First-principles data

Task: estimate the DFT-HSE06 result for Mo2Sc2MgBa5O15 in Immm.
Answer: net moment 0.00 μB/atom

Q: What does DFT-r2SCAN give for the (102) surface of MgZnAl2As2Te2 in P-421m?
A: The surface energy is 0.50 J/m2.